Computed values

amorphous InGaZnO4 of low density (5.24 g/cm³), In atom (neighbours O at 2.06, 2.10, 2.13, 2.16 and 2.33 Å; nearest metal Zn at 2.98 Å; 4.39 Å from the defect) at an O vacancy holding one H (charge 0; as H on metal; the missing O was bonded to 1 In, 1 Ga and 1 Zn; nearest metals Ga at 1.7 Å, Zn at 1.9 Å, Zn at 2.9 Å, In at 3.1 Å and In at 3.6 Å) by LAK on r²SCAN geometries (remark: not checked against measurements; a learned potential made the glass; it may ionize in a larger cell; the isotropic part lacks core polarization) → isotropic hyperfine constant A_iso of ¹¹⁵In 288 MHz, principal value of A(¹¹⁵In) with the smallest magnitude 283 MHz, middle eigenvalue of the In-115 hyperfine matrix (ordered by magnitude) 284 MHz, ¹¹⁵In A-tensor principal value (largest by absolute value) 295 MHz
amorphous oxide with a metal composition of In:Ga:Zn = 1:3:6, In atom (neighbours O at 2.09, 2.13, 2.14, 2.23 and 2.26 Å; nearest metal Zn at 3.26 Å; 2.48 Å from the defect) at an O vacancy (charge +1; the missing O was bonded to 1 In, 2 Ga and 1 Zn; nearest metals Ga at 1.7 Å, Zn at 1.9 Å, In at 2.5 Å, Ga at 2.7 Å and Ga at 3.0 Å) by HSE06 on r²SCAN geometries (remark: not checked against measurements; a learned potential made the glass; it may ionize in a larger cell; this method's Ga and In couplings were 30 to 70% too small in two measured radicals; the isotropic part lacks core polarization; this form is never the stable one in HSE06) → isotropic hyperfine constant A_iso of ¹¹⁵In 543 MHz, principal value of A(¹¹⁵In) with the smallest magnitude 537 MHz, middle eigenvalue of the In-115 hyperfine matrix (ordered by magnitude) 540 MHz, ¹¹⁵In A-tensor principal value (largest by absolute value) 553 MHz
amorphous oxide with a metal composition of In:Ga:Zn = 3:1:1, In atom (neighbours O at 2.09, 2.13, 2.17, 2.18, 2.21 and 2.55 Å; nearest metal In at 3.13 Å; 5.32 Å from the defect) at an O vacancy (charge +1; the missing O was bonded to 4 In; nearest metals In at 2.1 Å, In at 2.2 Å, In at 2.5 Å, In at 2.6 Å and In at 3.6 Å) by r²SCAN (remark: not checked against measurements; a learned potential made the glass; the structure isn't a minimum in HSE06; this method's Ga and In couplings were 30 to 70% too small in two measured radicals; the isotropic part lacks core polarization; this form is never the stable one in HSE06) → isotropic hyperfine constant A_iso of ¹¹⁵In 56.3 MHz, principal value of A(¹¹⁵In) with the smallest magnitude 54.8 MHz, middle eigenvalue of the In-115 hyperfine matrix (ordered by magnitude) 54.9 MHz, ¹¹⁵In A-tensor principal value (largest by absolute value) 59.1 MHz
non-crystalline In-Ga oxide of metal composition In:Ga = 2:1, In atom (neighbours O at 2.09, 2.10, 2.12, 2.18 and 2.36 Å; nearest metal Ga at 2.89 Å; 5.04 Å from the defect) at an O vacancy (charge +1; the missing O was bonded to 2 In and 1 Ga; nearest metals Ga at 1.9 Å, In at 2.0 Å, In at 2.7 Å, In at 3.3 Å and In at 3.5 Å) by LAK on r²SCAN geometries (remark: not checked against measurements; a learned potential made the glass; it may ionize in a larger cell; the isotropic part lacks core polarization; this form is never the stable one in HSE06) → isotropic hyperfine constant A_iso of ¹¹⁵In 154 MHz, principal value of A(¹¹⁵In) with the smallest magnitude 150 MHz, middle eigenvalue of the In-115 hyperfine matrix (ordered by magnitude) 151 MHz, ¹¹⁵In A-tensor principal value (largest by absolute value) 161 MHz
non-crystalline In-Zn oxide of metal composition In:Zn = 1:5, In atom (neighbours O at 2.09, 2.13, 2.16, 2.19 and 2.24 Å; nearest metal Zn at 2.97 Å; 3.26 Å from the defect) at interstitial H (charge 0; as H on metal; nearest metals Zn at 1.6 Å, Zn at 1.8 Å, In at 2.7 Å, Zn at 2.9 Å and Zn at 2.9 Å) by r²SCAN (remark: a learned potential made the glass; the structure isn't a minimum in HSE06; this method's Ga and In couplings were 30 to 70% too small in two measured radicals; the isotropic part lacks core polarization; this form is never the stable one in HSE06) → isotropic hyperfine constant A_iso of ¹¹⁵In -48.1 MHz, principal value of A(¹¹⁵In) with the smallest magnitude -47.3 MHz, middle eigenvalue of the In-115 hyperfine matrix (ordered by magnitude) -48.2 MHz, ¹¹⁵In A-tensor principal value (largest by absolute value) -48.7 MHz
non-crystalline In-Ga oxide of metal composition In:Ga = 1:2, In atom (neighbours O at 2.04, 2.10, 2.17, 2.26, 2.37 and 2.41 Å; nearest metal Ga at 2.96 Å; 5.94 Å from the defect) at an O vacancy holding one H (charge 0; as H on metal; the missing O was bonded to 2 In and 1 Ga; nearest metals Ga at 1.8 Å, In at 2.2 Å, In at 2.3 Å, Ga at 3.0 Å and Ga at 3.4 Å) by HSE06 on r²SCAN geometries (remark: not checked against measurements; a learned potential made the glass; this method's Ga and In couplings were 30 to 70% too small in two measured radicals; the isotropic part lacks core polarization; this form is never the stable one in HSE06) → isotropic hyperfine constant A_iso of ¹¹⁵In 48.9 MHz, principal value of A(¹¹⁵In) with the smallest magnitude 47.6 MHz, middle eigenvalue of the In-115 hyperfine matrix (ordered by magnitude) 47.7 MHz, ¹¹⁵In A-tensor principal value (largest by absolute value) 51.4 MHz
amorphous oxide with a metal composition of In:Ga:Zn = 5:1:6, In atom (neighbours O at 2.13, 2.15, 2.15, 2.20, 2.22 and 2.42 Å; nearest metal Zn at 3.02 Å; 4.27 Å from the defect) at an O vacancy (charge +1; the missing O was bonded to 1 In, 1 Ga and 2 Zn; nearest metals Zn at 1.8 Å, Zn at 1.8 Å, In at 2.6 Å, Ga at 2.9 Å and Zn at 3.5 Å) by HSE06 on r²SCAN geometries (remark: not checked against measurements; a learned potential made the glass; it may ionize in a larger cell; this method's Ga and In couplings were 30 to 70% too small in two measured radicals; the isotropic part lacks core polarization; this form is never the stable one in HSE06) → isotropic hyperfine constant A_iso of ¹¹⁵In 68.1 MHz, principal value of A(¹¹⁵In) with the smallest magnitude 67.7 MHz, middle eigenvalue of the In-115 hyperfine matrix (ordered by magnitude) 67.8 MHz, ¹¹⁵In A-tensor principal value (largest by absolute value) 68.8 MHz
amorphous In-Ga-Zn oxide (In:Ga:Zn = 4:1:1), In atom (neighbours O at 2.08, 2.12, 2.22, 2.27 and 2.32 Å; nearest metal In at 2.83 Å; 1.8 Å from the defect) with the most spin in its sphere at an O vacancy (charge +1; the missing O was bonded to 3 In; nearest metals In at 1.8 Å, In at 2.3 Å, In at 2.7 Å, In at 3.8 Å and In at 3.9 Å) by LAK on r²SCAN geometries (remark: not checked against measurements; a learned potential made the glass; it may ionize in a larger cell; the isotropic part lacks core polarization; this form is never the stable one in HSE06) → isotropic hyperfine constant A_iso of ¹¹⁵In 1669 MHz, principal value of A(¹¹⁵In) with the smallest magnitude 1617 MHz, middle eigenvalue of the In-115 hyperfine matrix (ordered by magnitude) 1619 MHz, ¹¹⁵In A-tensor principal value (largest by absolute value) 1773 MHz
amorphous In-Ga-Zn oxide (In:Ga:Zn = 2:1:3), In atom (neighbours O at 2.09, 2.13, 2.15, 2.15 and 2.23 Å; nearest metal Zn at 3.01 Å; 4.16 Å from the defect) at an O vacancy (charge +1; the missing O was bonded to 2 In, 1 Ga and 1 Zn; nearest metals In at 2.4 Å, In at 2.4 Å, Zn at 2.5 Å, Ga at 2.7 Å and Ga at 3.2 Å) by LAK on r²SCAN geometries (remark: not checked against measurements; a learned potential made the glass; it may ionize in a larger cell; the isotropic part lacks core polarization; this form is never the stable one in HSE06) → isotropic hyperfine constant A_iso of ¹¹⁵In 44.8 MHz, principal value of A(¹¹⁵In) with the smallest magnitude 42.6 MHz, middle eigenvalue of the In-115 hyperfine matrix (ordered by magnitude) 43.5 MHz, ¹¹⁵In A-tensor principal value (largest by absolute value) 48.2 MHz
amorphous oxide with a metal composition of In:Ga:Zn = 1:3:2, In atom (neighbours O at 2.08, 2.09, 2.13, 2.24 and 2.27 Å; nearest metal Ga at 2.99 Å; 2.59 Å from the defect) at an O vacancy (charge +1; the missing O was bonded to 3 In and 1 Ga; nearest metals Ga at 1.8 Å, In at 2.4 Å, In at 2.5 Å, In at 2.6 Å and Zn at 3.0 Å) by HSE06 on r²SCAN geometries (remark: not checked against measurements; a learned potential made the glass; this method's Ga and In couplings were 30 to 70% too small in two measured radicals; the isotropic part lacks core polarization; this form is never the stable one in HSE06) → isotropic hyperfine constant A_iso of ¹¹⁵In 127 MHz, principal value of A(¹¹⁵In) with the smallest magnitude 123 MHz, middle eigenvalue of the In-115 hyperfine matrix (ordered by magnitude) 123 MHz, ¹¹⁵In A-tensor principal value (largest by absolute value) 136 MHz
non-crystalline In-Zn oxide of metal composition In:Zn = 1:1, In atom (neighbours O at 2.06, 2.08 and 2.23 Å; nearest metal In at 3.13 Å; 1.88 Å from the defect) with the most spin in its sphere at an O vacancy (charge +1; the missing O was bonded to 3 In; nearest metals In at 1.9 Å, In at 2.1 Å, In at 2.7 Å, Zn at 3.0 Å and Zn at 3.3 Å) by r²SCAN (remark: not checked against measurements; a learned potential made the glass; this method's Ga and In couplings were 30 to 70% too small in two measured radicals; the isotropic part lacks core polarization; this form is never the stable one in HSE06) → isotropic hyperfine constant A_iso of ¹¹⁵In 1940 MHz, principal value of A(¹¹⁵In) with the smallest magnitude 1862 MHz, middle eigenvalue of the In-115 hyperfine matrix (ordered by magnitude) 1871 MHz, ¹¹⁵In A-tensor principal value (largest by absolute value) 2086 MHz
amorphous oxide with a metal composition of In:Ga:Zn = 2:1:1, In atom (neighbours O at 2.12, 2.13, 2.17, 2.17 and 2.32 Å; nearest metal Zn at 2.97 Å; 2.09 Å from the defect) with the most spin in its sphere at an O vacancy (charge +1; the missing O was bonded to 3 In and 1 Zn; nearest metals In at 2.1 Å, Zn at 2.2 Å, In at 2.3 Å, In at 2.5 Å and Ga at 3.3 Å) by LAK on r²SCAN geometries (remark: not checked against measurements; a learned potential made the glass; it may ionize in a larger cell; the isotropic part lacks core polarization; this form is never the stable one in HSE06) → isotropic hyperfine constant A_iso of ¹¹⁵In 1539 MHz, principal value of A(¹¹⁵In) with the smallest magnitude 1492 MHz, middle eigenvalue of the In-115 hyperfine matrix (ordered by magnitude) 1493 MHz, ¹¹⁵In A-tensor principal value (largest by absolute value) 1633 MHz